Computed values

compound, system, functional, remark, Arrhenius activation energy of the reaction from the adsorbed state at 400 °C [eV], log10 of the attempt frequency for reaction from the adsorbed state in s⁻¹ at 400 °C, log10 of the rate constant from the adsorbed state in s⁻¹ at 400 °C, log10 of the reverse rate constant in s⁻¹ at 400 °C, Arrhenius-form activation energy for release of the gaseous product from the surface at 400 °C [eV], log10(A_des / s⁻¹) for the gaseous product at 400 °C
OH-terminated amorphous SiO2 (4.1 OH nm⁻²), "reaction O-H* + MoOCl4 → O-MoOCl3* + HCl at a full inhibitor layer of trimethoxy(propyl)silane (bound by Si(nPr)(OMe)3 + H* → SiC5H13O2* + CH4O; 2.8 per nm²), less one molecule per cell,, in-plane cell area 1.45 nm², pressure of the gas 10 Pa", transition-state theory on r2SCAN+rVV10, not checked against measurements; one patch of a glass that a learned potential made; the slab has a lower form; with estimated vibrations, 0.68, 11.8, 6.7, 9.8, 0.66, 15.7